First-principles data

* SiMe3(NEt2) adsorbed on amorphous Si2N2O with 1.7 NH2, 3.4 OH and 3.4 NH per nm², non-dissociative adsorption, θ = 0.85 nm⁻²: r²SCAN+rVV10 (remark: not checked against measurements; one small patch, and a learned potential made the glass; the surface is metastable, as it has a lower form) adsorption energy, defined as E(adsorbate/surface) − E(surface) − E(free adsorbate) -0.83 eV
* a-InGaZnO₄ (low density, 5.24 g/cc), O atom (of a hydroxyl; neighbours Ga at 1.88 Å (which has 4 O), Zn at 1.93 Å (4 O); H at 1.005 Å; 1.0 Å from the defect) at interstitial H (charge +1; as a hydroxyl; nearest metals Ga at 2.5 Å, Zn at 2.5 Å, Zn at 2.9 Å, In at 3.1 Å and In at 3.4 Å): LAK with a full core hole on r²SCAN geometries (remark: such values missed their lab check; a learned potential made the glass) change in oxygen K-edge X-ray absorption onset energy from that of the same atom without the defect 1.94 eV, centre-of-gravity shift of the O K-edge absorption spectrum with respect to the same atom in the defect-free cell 0.97 eV
* isolated Cu adatom on Cu(100) with 0.25 ML of Co substituted into the surface layer: PBEsol (remark: not checked against measurements; the added element's arrangement is assumed) lowest-barrier direction's hop activation energy 0.719 eV, surface exchange barrier 0.814 eV
* transition state of the gas-phase silylation Rh(acac)(cod) + Si2H6 → Rh(SiH3)(cod) + SiH3OC(CH3)(CHC(CH3)(O)), singlet path, step 1 of 2; acac: acetylacetonate, cod: 1,5-cyclooctadiene: ωB97X-D3(BJ) separation of the silicon and oxygen atoms between which the reaction forms a bond 2.84 angstrom, Mayer bond order of the new Si–O bond made by the reaction 0.02